With harmonic transition-state theory on optB88-vdW//rev-vdW-DF2, we obtain for the elementary step AlClI₃* → AlClI₂* + I* at the Al/Ni-terminated (110) surface of NiAl (remark: the same calculation in rev-vdW-DF2 missed its lab check on barriers; an adsorbate has partly split; the saddle has no imaginary mode on a rigid slab) a log10 k_fwd (s⁻¹) at 200 °C of 12.4, a log10 k_fwd (s⁻¹) at 300 °C of 12.4 and a log10 k_fwd (s⁻¹) at 400 °C of 12.3.

Calculations on the elementary step CH₃Cl* → CH₃* + Cl* at the Ni/Si-terminated (111) surface of NiSi with harmonic transition-state theory on RPBE//rev-vdW-DF2 (remark: the reactant is unbound in this method, so this means little) yield a log10 k_fwd (s⁻¹) at 200 °C of 8.9, a log10 k_fwd (s⁻¹) at 300 °C of 9.7 and a log10 k_fwd (s⁻¹) at 400 °C of 10.2.

Calculations on the splitting of surface-bound Ta(HF)(NH)F into surface-bound Ta(NH)F and HF on the nitrogen-terminated (10-11) face of the epsilon phase of TaN with harmonic transition-state theory on optB88-vdW//rev-vdW-DF2 (remark: the same calculation in rev-vdW-DF2 missed its lab check on barriers; freeing the products takes more than this barrier; a reactant or product has no intact minimum) yield a log10 k_fwd (s⁻¹) at 200 °C of 8.6, a log10 k_fwd (s⁻¹) at 300 °C of 9.5 and a log10 k_fwd (s⁻¹) at 400 °C of 10.1.

With harmonic transition-state theory on RPBE//rev-vdW-DF2, we obtain for SiF₄(a) → SiF₃(a) + F(a) on the Mo(110) facet (remark: the saddle is mainly another motion than the bond's breaking; the reactant is unbound in this method, so this means little) a log10 k_fwd (s⁻¹) at 200 °C of 6.8, a log10 k_fwd (s⁻¹) at 300 °C of 7.7 and a log10 k_fwd (s⁻¹) at 400 °C of 8.3.

With harmonic transition-state theory on rev-vdW-DF2, we obtain for the reaction Pt(MeCp)* → Pt* + (MeCp)* on Pt(111) (remark: this method missed its lab check on barriers) a log10 k_fwd (s⁻¹) at 200 °C of 5.4, a log10 k_fwd (s⁻¹) at 300 °C of 6.4, a log10 k_fwd (s⁻¹) at 400 °C of 7.1 and a log10 of the backward rate constant in site⁻¹ s⁻¹ at 300 °C and unit coverages of 9.1.

With harmonic transition-state theory on r2SCAN+rVV10//rev-vdW-DF2, we obtain for the reaction RhO(EtCp)* → Rh(EtCp)* + O* on Rh(111) (remark: the same calculation in rev-vdW-DF2 missed its lab check on barriers; the slab's lower magnetic state isn't used) a log10 k_fwd (s⁻¹) at 200 °C of 11.7, a log10 k_fwd (s⁻¹) at 300 °C of 11.9, a log10 k_fwd (s⁻¹) at 400 °C of 12.1 and a log10 of the backward rate constant in site⁻¹ s⁻¹ at 300 °C and unit coverages of 9.2.

With harmonic transition-state theory on r2SCAN+rVV10//rev-vdW-DF2, we obtain for dissociation of adsorbed SiBr₂I into SiBr₂* and I* on Si-terminated NbSi₂(10-12) (remark: the same calculation in rev-vdW-DF2 missed its lab check on barriers) a log10 k_fwd (s⁻¹) at 200 °C of 11.8, a log10 k_fwd (s⁻¹) at 300 °C of 11.9, a log10 k_fwd (s⁻¹) at 400 °C of 12.0 and a log10 of the backward rate constant in site⁻¹ s⁻¹ at 300 °C and unit coverages of 7.1.

Calculations on the reaction SiHF* → SiH* + F* on Ir(211) with harmonic transition-state theory on rev-vdW-DF2 (remark: this method missed its lab check on barriers) yield a log10 k_fwd (s⁻¹) at 200 °C of 1.9, a log10 k_fwd (s⁻¹) at 300 °C of 3.8, a log10 k_fwd (s⁻¹) at 400 °C of 5.1 and a log10 of the backward rate constant in site⁻¹ s⁻¹ at 300 °C and unit coverages of 3.6.

Calculations on the elementary step AlH₃Cl* + TiCl₃* → TiHCl₃* + AlH₂Cl* on the Al-terminated (110) surface of γ-TiAl with harmonic transition-state theory on r2SCAN+rVV10//rev-vdW-DF2 (remark: the same calculation in rev-vdW-DF2 missed its lab check on barriers; a bond is so stretched that an adsorbate may be little more than its pieces; the energy of spin polarization is rev-vdW-DF2's; the slab's lower magnetic state isn't used) yield a log10 k_fwd (s⁻¹ per site, unit coverages) at 200 °C of 12.0, a log10 k_fwd (s⁻¹ per site, unit coverages) at 300 °C of 12.1 and a log10 k_fwd (s⁻¹ per site, unit coverages) at 400 °C of 12.2.

Calculations on the reaction chain-C6* → CCCCC* + C* on Si-terminated MnP-type RhSi(011) (axes b < a < c) (chain-C6: a chain of bare carbon atoms) with harmonic transition-state theory on RPBE//rev-vdW-DF2 yield a log10 k_fwd (s⁻¹) at 200 °C of -9.2, a log10 k_fwd (s⁻¹) at 300 °C of -5.3, a log10 k_fwd (s⁻¹) at 400 °C of -2.5 and a log10 of the backward rate constant in site⁻¹ s⁻¹ at 300 °C and unit coverages of 5.2.

With harmonic transition-state theory on rev-vdW-DF2, we obtain for the reaction C2H5* + O* → C2H4* + OH* on Ru(0001) (remark: this method missed its lab check on barriers) a log10 k_fwd (s⁻¹ per site, unit coverages) at 200 °C of 1.2, a log10 k_fwd (s⁻¹ per site, unit coverages) at 300 °C of 3.2, a log10 k_fwd (s⁻¹ per site, unit coverages) at 400 °C of 4.6 and a log10 of the backward rate constant in site⁻¹ s⁻¹ at 300 °C and unit coverages of 5.4.

With harmonic transition-state theory on RPBE//rev-vdW-DF2, we obtain for the reaction Me-amd* + N2H4* → HMe-amd* + NH2NH* on Cu(111) (HMe-amd: N,N'-dimethylacetamidine, Me-amd: N,N'-dimethylacetamidinate) a log10 k_fwd (s⁻¹ per site, unit coverages) at 200 °C of 3.5, a log10 k_fwd (s⁻¹ per site, unit coverages) at 300 °C of 4.8, a log10 k_fwd (s⁻¹ per site, unit coverages) at 400 °C of 5.7 and a log10 of the backward rate constant in site⁻¹ s⁻¹ at 300 °C and unit coverages of 7.4.

Calculations on dissociation of adsorbed SiI₂ into SiI* and I* on Si-terminated TaSi₂(10-12) with harmonic transition-state theory on RPBE//rev-vdW-DF2 yield a log10 k_fwd (s⁻¹) at 200 °C of 12.3, a log10 k_fwd (s⁻¹) at 300 °C of 12.3, a log10 k_fwd (s⁻¹) at 400 °C of 12.4 and a common logarithm of the reaction probability per molecule striking the surface from the gas at 300 °C of 0.0.

Calculations on the reaction Cu(hfac)* → Cu* + hfac* on Al-terminated θ-CuAl2(001) (hfac: hexafluoroacetylacetonate) with harmonic transition-state theory on RPBE//rev-vdW-DF2 (remark: the surface itself rearranges; an earlier saddle may be higher) yield a log10 k_fwd (s⁻¹) at 200 °C of 8.4, a log10 k_fwd (s⁻¹) at 300 °C of 9.0, a log10 k_fwd (s⁻¹) at 400 °C of 9.4 and a log10 of the backward rate constant in site⁻¹ s⁻¹ at 300 °C and unit coverages of 7.9.

Calculations on the reaction N2H4* → 2 NH2* on Mo/N-terminated β-Mo2N(001) with harmonic transition-state theory on rev-vdW-DF2 (remark: this method missed its lab check on barriers) yield a log10 k_fwd (s⁻¹) at 200 °C of 11.4, a log10 k_fwd (s⁻¹) at 300 °C of 11.8, a log10 k_fwd (s⁻¹) at 400 °C of 12.1, a log10 of the backward rate constant in site⁻¹ s⁻¹ at 300 °C and unit coverages of -8.3 and a common logarithm of the reaction probability per molecule striking the surface from the gas at 300 °C of 0.0.

With harmonic transition-state theory on r2SCAN+rVV10//rev-vdW-DF2, we obtain for the reaction CpH* → (Cp)* + H* on Ru/Si-terminated CsCl-type RuSi(110) (remark: the same calculation in rev-vdW-DF2 missed its lab check on barriers) a log10 k_fwd (s⁻¹) at 200 °C of 3.6, a log10 k_fwd (s⁻¹) at 300 °C of 5.4, a log10 k_fwd (s⁻¹) at 400 °C of 6.7, a log10 of the backward rate constant in site⁻¹ s⁻¹ at 300 °C and unit coverages of 6.5 and a common logarithm of the reaction probability per molecule striking the surface from the gas at 300 °C of -0.3.

Calculations on the reaction iPr-dad* → CH3CH(CH3)NCHCH* + CH3CH(CH3)N* on Si-terminated NiSi2(111) (iPr-dad: 1,4-diisopropyl-1,4-diazabutadiene) with harmonic transition-state theory on RPBE//rev-vdW-DF2 yield a log10 k_fwd (s⁻¹) at 200 °C of -4.0, a log10 k_fwd (s⁻¹) at 300 °C of -1.1, a log10 k_fwd (s⁻¹) at 400 °C of 0.9, a log10 of the backward rate constant in site⁻¹ s⁻¹ at 300 °C and unit coverages of 2.0 and a common logarithm of the reaction probability per molecule striking the surface from the gas at 300 °C of -13.2.

With harmonic transition-state theory on rev-vdW-DF2, we obtain for the reaction HCl* + O* → OH* + Cl* on Co/Si-terminated CoSi2(110) (remark: this method missed its lab check on barriers; a lower minimum lies just before the saddle) a log10 k_fwd (s⁻¹ per site, unit coverages) at 200 °C of 13.0, a log10 k_fwd (s⁻¹ per site, unit coverages) at 300 °C of 13.1 and a log10 k_fwd (s⁻¹ per site, unit coverages) at 400 °C of 13.1.

With harmonic transition-state theory on optB88-vdW//rev-vdW-DF2, we obtain for cleavage of hydrogen from surface-bound SiHBr, with SiBr and H both staying adsorbed, on C54-TiSi₂(111) terminated by silicon (remark: the same calculation in rev-vdW-DF2 missed its lab check on barriers) a log10 k_fwd (s⁻¹) at 200 °C of 7.0, a log10 k_fwd (s⁻¹) at 300 °C of 8.1, a log10 k_fwd (s⁻¹) at 400 °C of 8.8 and a log10 of the backward rate constant in site⁻¹ s⁻¹ at 300 °C and unit coverages of 9.3.

Calculations on the reaction star-C4* → CCC* + C* on Co/Si-terminated CoSi(100) (star-C4: three bare carbon atoms around a fourth) with harmonic transition-state theory on optB88-vdW//rev-vdW-DF2 (remark: the same calculation in rev-vdW-DF2 missed its lab check on barriers) yield a log10 k_fwd (s⁻¹) at 200 °C of -1.3, a log10 k_fwd (s⁻¹) at 300 °C of 1.3 and a log10 k_fwd (s⁻¹) at 400 °C of 3.2.

With harmonic transition-state theory on rev-vdW-DF2, we obtain for dissociation of adsorbed CHOH into HCO* and H* on Al-terminated Al₃Ta(110) (remark: this method missed its lab check on barriers) a log10 k_fwd (s⁻¹) at 200 °C of 5.0, a log10 k_fwd (s⁻¹) at 300 °C of 6.5 and a log10 k_fwd (s⁻¹) at 400 °C of 7.5.

With harmonic transition-state theory on optB88-vdW//rev-vdW-DF2, we obtain for dissociation of adsorbed Al(CH₃)₂Cl₂ into Al(CH₃)₂Cl* and Cl* on Al-terminated Al₃Ti(110) (remark: the same calculation in rev-vdW-DF2 missed its lab check on barriers; the saddle is mainly another motion than the bond's breaking) a log10 k_fwd (s⁻¹) at 200 °C of 7.3, a log10 k_fwd (s⁻¹) at 300 °C of 8.3 and a log10 k_fwd (s⁻¹) at 400 °C of 8.9.

Calculations on HN(CH₃)₂(a) → CH₃NHCH₂(a) + H(a) on the Ni(111) facet with harmonic transition-state theory on r2SCAN+rVV10//rev-vdW-DF2 (remark: the same calculation in rev-vdW-DF2 missed its lab check on barriers) yield a log10 k_fwd (s⁻¹) at 200 °C of 4.9, a log10 k_fwd (s⁻¹) at 300 °C of 6.2, a log10 k_fwd (s⁻¹) at 400 °C of 7.2, a log10 of the backward rate constant in site⁻¹ s⁻¹ at 300 °C and unit coverages of 5.3 and a common logarithm of the reaction probability per molecule striking the surface from the gas at 300 °C of -0.2.

With harmonic transition-state theory on r2SCAN+rVV10//rev-vdW-DF2, we obtain for the elementary step NHN* → NH* + N* over the TiN(100) facet terminated by both nitrogen and titanium (remark: the same calculation in rev-vdW-DF2 missed its lab check on barriers; a much lower path may exist) a log10 k_fwd (s⁻¹) at 200 °C of -7.4, a log10 k_fwd (s⁻¹) at 300 °C of -3.8, a log10 k_fwd (s⁻¹) at 400 °C of -1.3 and a log10 of the backward rate constant in site⁻¹ s⁻¹ at 300 °C and unit coverages of -0.7.